Simulation summary

Q: What does scalar-relativistic Hartree-Fock give for an isolated pair of neutral He and Sn atoms (lowest electronic state found, relative to the separate atoms) (remark: not checked against measurements)?
A: The two-body interaction energy at 2.4 Å separation is 0.171 eV and the two-body interaction energy at 2.6 Å separation is 0.091 eV.

Task: estimate the transition-state theory on RPBE with r2SCAN+rVV10's prefactor result for a single adsorbed Cu atom on Cu(100) surface-alloyed with Al to 25% of the top layer (remark: not checked against measurements; the added element's arrangement is assumed).
Answer: hopping rate per path in the easiest direction at 25 °C 2400 s⁻¹, hopping rate per path in the easiest direction at 100 °C 170000 s⁻¹, hopping rate per path in the easiest direction at 250 °C 2.2e+07 s⁻¹ and hopping rate per path in the easiest direction at 400 °C 3.2e+08 s⁻¹

Q: What does PBE0-D3(BJ)/SMD//B3LYP-D4 give for Si–O bond cleavage in Si(OSiH$_3$)$_3$-OH (SiO$_2$ cluster model) by HF with H$_3$PO$_4$ in aqueous solution (microsolvated by 3 additional H2O, c(preassociated etchant) = 1 mol/L, associative path) (remark: this method missed its lab check)?
A: The ΔG$_{RC}$ relative to isolated reactants (T = 25 °C) is 12.9 kJ/mol, the free energy of TS1 (Si–F formation with H transfer) relative to the isolated reactants at 25 °C is 58.7 kJ/mol, the Gibbs free energy of the first intermediate (adduct) relative to the separated reactants at 25 °C is 50.0 kJ/mol, the relative free energy at 25 °C of the adduct formed as the second intermediate, with the sum of the isolated reactants set to zero is 43.9 kJ/mol, the G(INT3, adduct) − G(separated reactants) at 25 °C is 41.0 kJ/mol and the Gibbs free energy of the fourth transition state (Si-O bond cleavage) relative to the separated reactants at 25 °C is 45.3 kJ/mol.

Task: estimate the DFT (r2SCAN) result for Ag diffusion by exchange with a vacancy in CuAl$_2$ (copper dialuminide) [I4/mcm] (substituting for Al, as a complex with a vacant Al site) (remark: not checked against measurements).
Answer: vacancy–solute binding energy, positive for attraction 0.34 eV

Task: estimate the hybrid DFT (HSE06) result for O vacancy with added N near the amorphous HfO$_2$/amorphous InGaZn$_4$O$_7$ interface (within non-crystalline HfO$_2$, 0.2 Å from interface no. 1) (remark: one site in one model; this method missed its lab check).
Answer: 14N isotropic hyperfine interaction at the main spin-bearing atom, charge state +2 31.7 MHz

Task: estimate the r2SCAN+rVV10 result for a single B atom adsorbed on a suspended 2H-WS$_2$ monolayer (remark: such values missed their lab check).
Answer: (+1/+2) level relative to the valence band maximum -0.55 eV, (+1/+2) level's depth below the conduction band minimum 2.52 eV and ε(+2/+1) vs. vacuum -6.50 eV

Task: estimate the r2SCAN on r2SCAN+rVV10 geometries result for an F atom (bonded to 3 Mo of the surface) of reacted CF2 (split into CF (on Mo) and F (on Mo)) on bare Mo(110) slab (at a coverage of 0.89/nm²) (remark: other products may be lower).
Answer: Bader charge on F in the ground state -0.75 e, final-state Bader charge of F, including the core-hole charge -0.09 e and ΔN$_{Bader}$ of the adsorbate (core-hole state minus ground state, overestimates charge transfer) 0.34

Q: What does ωB97M-V/C-PCM//B3LYP-D4 give for aqueous-phase Ge–H bond breaking by F⁻ attack on a GeH(GeH$_3$)F–H cluster representing germanium (3 additional explicit water molecules, 1 M etchant, associative mechanism) (remark: this method missed its lab check; a lower path may exist; ωB97M-V's barriers for Ge and SiGe are far above those from measured etch rates)?
A: The free energy of activation ΔG$_{act}$ (25 °C, max. rise from reactants or any prior minimum) is 161.0 kJ/mol and the log₁₀(k$_{TST}$/s⁻¹) per bond (25 °C, [etchant] = 1 M) is -15.4.

Q: What does B2GP-PLYP-D3(BJ)//ωB97X-D3(BJ) give for the gas-phase dissociative ionization e⁻ + c-C4H2F6 → C4H2F5⁺ (SMILES F[C]1CC(F)(F)C1(F)F) + F + 2 e⁻ (parent molecule: 1,1,2,2,3,3-hexafluorocyclobutane) (remark: this method's mean absolute error is over its lab check's limit)?
A: The thermochemical threshold E$_{th}$(0 K) is 13.90 eV.

Task: estimate the HSE06 on r2SCAN geometries result for Zr-doped In$_2$O$_3$ (Ia-3, 6.25% of In sites substituted, 1.9×10²¹ cm⁻³) (ordered neutral dopants, site CN = 6 (O neighbors), undoped-host lattice (r2SCAN), site sym. 2, w/o SOC) (remark: this method missed its lab check; another form is close in energy, and other methods may prefer it).
Answer: absorption-edge blueshift of the pristine host in the rigid-band approximation (RBA) at equivalent electron doping 1.735 eV, optical effective mass of the undoped host in the rigid-band approximation at the same electron concentration 0.440 mₑ and unscreened Drude plasma frequency of the pure host with equivalent rigid-band electron doping 2.45 eV

Q: What does rev-vdW-DF2//r2SCAN+rVV10 give for the etch step (*Si)GeCl3 → *SiCl + GeCl2(g) (GeCl2 leaving; once the site has reacted with 2 Cl2; Ge in place of the reacting Si atom) on Si(100)(2×1)-Cl, one Cl atop each dimer atom (periodic surface cell, 1.18 nm² in area) (remark: not checked against measurements; includes the strain of a crowded layer)?
A: The surface reaction energy before product desorption is -0.92 eV.

Q: What does ωB97X-D3(BJ) give for gaseous HfCl3(OCH2CF3)⁻ (doublet, anion of: trichloro(2,2,2-trifluoroethoxo)hafnium)?
A: The shortest distance from the central hafnium atom to a ligand chlorine atom is 2.424 Å, the longest Hf(center)–Cl(ligand) distance is 2.436 Å, the hafnium–oxygen distance is 1.985 Å, the minimum bond angle θ(Cl–Hf–Cl) is 93 deg, the maximum Cl-Hf-Cl angle is 150 deg and the minimum bond angle θ(Cl–Hf–O) is 89 deg.

Q: What does r2SCAN+rVV10 give for a free-standing (0001)-cut membrane of corundum-structured Al$_2$O$_3$ (R-3c) comprising 8 cationic layers (orientation given for a 4.8 × 4.8 × 13.0 Å bulk cell, each surface carrying 1 adsorbed HF per 20 Å²) (remark: not checked against measurements)?
A: The avg. bond length (cation layer no. 1 from the surface, top/bottom avg.) is 1.810 Å, the avg. bond length (cation layer no. 2 from the surface, top/bottom avg.) is 1.899 Å, the avg. bond length (cation layer no. 3 from the surface, top/bottom avg.) is 1.899 Å and the avg. bond length (cation layer no. 4 from the surface, top/bottom avg.) is 1.898 Å.

Task: estimate the r2SCAN ΔSCF on r2SCAN+rVV10 geometries result for a surface In atom (bonded to 4 O, and to Cl of the adsorbate; 1.1 Å below the adsorbate-free surface's top heavy atom) beside intact adsorbed GaCl3 on bare amorphous InGaZnO$_4$ substrate (at a coverage of 0.86/nm²) (remark: its lab check passed, but had no case like this; one small patch, and a learned potential made the glass; partly dissociated, with a bond stretched by over 18%; its calibration, in a metal, may not carry over).
Answer: In 3d5/2 core-electron binding energy (CEBE) from the adsorbate-free substrate's vacuum level on a scale anchored to one measured line 450.47 eV

Task: estimate the a collision-limit estimate on r2SCAN-D4//PBE0-D3(BJ) result for the gas-phase reaction HfF(NMe2)3 → HfF(NMe2)2 + NMe2 (remark: not checked against measurements).
Answer: upper limit of log10 k∞ (k∞ in s⁻¹) at 200 °C -20.2, upper limit of log10 k∞ (k∞ in s⁻¹) at 300 °C -13.2 and upper limit of log10 k∞ (k∞ in s⁻¹) at 400 °C -8.3

Q: What does BEEF-vdW on rev-vdW-DF2 geometries give for an ordered monolayer of the carboxylic acid C7H6O2 (R-COOH → RCOO* + H*, R = phenyl, H* on a surface anion) on bare monoclinic ZrO2(-111) (remark: this kind of calculation missed its lab check)?
A: The grafting density σ with the lower energy per molecule (tested at 2.25 and 4.51) is 2.25 molecules/nm².

Task: estimate the PBE0-D3(BJ)/SMD//B3LYP-D4 result for the aqueous-phase reaction of H$_3$PO$_4$ with SiH(NH$_2$)$_2$–NHSiH$_3$ (hydrogen-rich nitride or polysilazane cluster model) that breaks the Si–N bond (explicit solvation by 3 further H2O, 1 mol dm⁻³ etchant, associative mechanism as an alternative to the lowest route found) (remark: this method missed its lab check; ωB97M-V's Si-N barriers are far below those from measured etch rates).
Answer: free energy of activation ΔG$_{act}$ (25 °C, max. rise from reactants or any prior minimum) 32.1 kJ/mol

Q: What does DFT (r2SCAN) give for an O atom (bonded to 2 In and 2 Zn; to 3 In and 1 Zn without the defect; 2.83 Å from the defect) at an O vacancy (charge +2; the missing O was bonded to 2 In and 2 Zn; nearest metals In at 1.6 Å, Zn at 2.8 Å, In at 2.8 Å, Zn at 3.2 Å and Zn at 3.2 Å) in a-InZnO (In:Zn = 1:3) (remark: such values missed their lab check; a learned potential made the glass; includes a lasting rearrangement of the glass)?
A: The nuclear quadrupole coupling constant C_Q of ¹⁷O is 2.36 MHz and the EFG asymmetry parameter η is 0.20.

Q: What does r2SCAN-D4/SMD//B3LYP-D4 give for the aqueous cleavage of the Ga-N bond of Ga(OH)2(H2O)-NHGa(OH)2(H2O) (a cluster model of GaN) by NH2OH (by its O) (pathway with the entering group first bound to the metal, at 1 M etchant with 3 more explicit waters) (remark: this method missed its lab check; the change with temperature is unreliable; the metal has fewer neighbors than in many solids, so may react far more easily than its film; the metal may hold too few waters; ωB97M-V's barriers on metals are below measured ones; forms with a further bridge, which can be much lower, were left out)?
A: The log₁₀(k$_{TST}$/s⁻¹) per bond (80 °C, [etchant] = 1 M) is 4.3.

Task: estimate the ωB97M-V//ωB97X-D3(BJ) result for the gas-phase ion-pair formation e⁻ + ZnHPh → ZnH⁺ + Ph⁻ + e⁻ (remark: not checked against measurements).
Answer: thermochemical threshold E$_{th}$(0 K) 10.23 eV

Task: estimate the r2SCAN ΔSCF on HSE06 geometries result for an O atom (bonded to 2 Si at 1.60 to 1.65 Å with an angle of 129°; 3.4 Å from the defect's centre; 1.4 Å into the amorphous SiO2 from the interface) at a Si dangling bond (backed by three Si, a model of the Pb1 centre) (charge -1; 0.4 Å into the Si from the interface) in a stack of SiO$_2$ film on the Si(001) substrate (remark: atoms' shifts narrowly missed their lab check; one small model of the interface).
Answer: ΔE$_B$(O 1s) referenced to the average line position inside the a-SiO$_2$ layer without the defect -1.51 eV

Task: estimate the hybrid DFT (HSE06) result for a Cd dopant on a Si site in low quartz (silica) (overall spin moment 0 μB when the defect charge is 0, 1 μB when it is -1) (remark: it has rearranged away from the named sites; a lower electronic state was found; such energies were too low in their lab check).
Answer: classical (Franck-Condon) emission energy for radiative electron capture at charge 0 0.20 eV, E$_{abs}$ for electron photoemission to the conduction band from q = -1 (vertical) 7.68 eV, vertical transition energy for radiative hole capture, initial charge state -1 0.14 eV and E$_{abs}$ for hole photoemission to the valence band from q = 0 (vertical) 7.62 eV

Task: estimate the scalar-relativistic PBE0 result for an isolated pair of neutral Li and Xe atoms (lowest electronic state found, head-on collision, by centre-of-mass energy) (remark: not checked against measurements).
Answer: apsis of the collision at 1 eV 2.147 Å, apsis of the collision at 3 eV 1.824 Å, apsis of the collision at 10 eV 1.472 Å, apsis of the collision at 30 eV 1.135 Å, apsis of the collision at 100 eV 0.794 Å and apsis of the collision at 300 eV 0.555 Å

Q: What does scalar-relativistic r2SCAN give for an isolated pair of neutral Mo and W atoms (lowest electronic state found)?
A: The gap from the lowest to the next electron configuration found with the atoms 0.4 Å apart is 0.29 eV, the gap from the lowest to the next electron configuration found with the atoms 0.45 Å apart is 0.22 eV, the gap from the lowest to the next electron configuration found with the atoms 0.5 Å apart is 0.37 eV, the gap from the lowest to the next electron configuration found with the atoms 0.6 Å apart is 0.13 eV, the gap from the lowest to the next electron configuration found with the atoms 0.7 Å apart is 0.07 eV and the gap from the lowest to the next electron configuration found with the atoms 0.8 Å apart is 0.27 eV.